Calculated properties

| crystal | symmetry | system | functional | remark | result |
|---|---|---|---|---|---|
| β-molybdenum monoboride | - | +2.4% equibiaxial strain in (100) | WC | - | density of states within about 0.2 eV of the Fermi level 0.479 states/eV per atom; mean Fermi velocity 5.672 10⁵ m/s |
| orthorhombic Au1 Br2 Cl2 K2 | Cmmm, no. 65 | - | PBEsol | - | density of states within about 0.2 eV of the Fermi level 0.424 states/eV per atom |
| Sb2Te | P4/nmm | - | rVV10 | - | density of states within about 0.2 eV of the Fermi level 0.518 states/eV per atom |
| hexagonal Cu1 Ni1 Sb2 Sr2 | P-6m2, no. 187 | - | WC | - | density of states within about 0.2 eV of the Fermi level 0.558 states/eV per atom |
| hexagonal Cu4 La1 Pt1 | P-6m2, no. 187 | - | r2SCAN | - | density of states within about 0.2 eV of the Fermi level 0.455 states/eV per atom; Drude plasma energy (mean over directions) 4.293 eV; Drude plasma energy (in the basal plane) 3.398 eV; Drude plasma energy (along c) 5.675 eV; resistivity times mean free path, ρλ (mean over directions) 15.13 10⁻¹⁶ Ω m²; resistivity times mean free path, ρλ (in the basal plane) 20.92 10⁻¹⁶ Ω m² |
| orthorhombic N1 Zn2 | Pnnm, no. 58 | - | BLYP | - | density of states within about 0.2 eV of the Fermi level 0.366 states/eV per atom |
| orthorhombic Hf1 N2 Ti1 Zr2 | Amm2, no. 38 | - | r2SCAN | - | density of states within about 0.2 eV of the Fermi level 0.456 states/eV per atom; Drude plasma energy (mean over directions) 3.717 eV; resistivity times mean free path, ρλ (mean over directions) 15.13 10⁻¹⁶ Ω m² |
| tetragonal Rh4 W1 | I4/mmm, no. 139 | - | MS-B86bl | - | density of states within about 0.2 eV of the Fermi level 1.004 states/eV per atom |
| tetragonal Cu3 Ga1 Ti2 | P4/mmm, no. 123 | - | r2SCAN | doubtful | density of states within about 0.2 eV of the Fermi level 0.473 states/eV per atom |
| SrMgScPt2 | I-4m2 | - | PBEsol | - | density of states within about 0.2 eV of the Fermi level 0.442 states/eV per atom; shear modulus (Hill average) 29.51 GPa; Young's modulus (Hill average) 79.14 GPa; elastic constant C11 106.5 GPa; elastic constant C12 62.27 GPa; elastic constant C13 69.15 GPa |
| cubic Nb1 Re1 Ta2 | Fm-3m, no. 225 | - | TPSS | - | density of states within about 0.2 eV of the Fermi level 0.757 states/eV per atom; mean Fermi velocity 6.220 10⁵ m/s |
| trigonal C1 Si1 Sn2 | P3m1, no. 156 | - | LDA | - | density of states within about 0.2 eV of the Fermi level 0.189 states/eV per atom |
| RuTi2 | I4/mmm | - | GAM | - | density of states within about 0.2 eV of the Fermi level 1.127 states/eV per atom; mean Fermi velocity 2.658 10⁵ m/s |
| hexagonal Hf2 N4 Ru1 Zr1 | P-6m2, no. 187 | - | TM | - | density of states within about 0.2 eV of the Fermi level 0.542 states/eV per atom |
| orthorhombic Cd1 Ta3 | Cmmm, no. 65 | - | PBEsol | - | density of states within about 0.2 eV of the Fermi level 0.917 states/eV per atom; mean Fermi velocity 3.947 10⁵ m/s; shear modulus (Hill average) 54.19 GPa; Young's modulus (Hill average) 146.8 GPa; Poisson's ratio (Hill average) 0.355; longitudinal speed of sound in a polycrystal 4.001 km/s |
| CrZnAl2 | I-4m2 | - | PBEsol+SOC | - | density of states within about 0.2 eV of the Fermi level 0.272 states/eV per atom |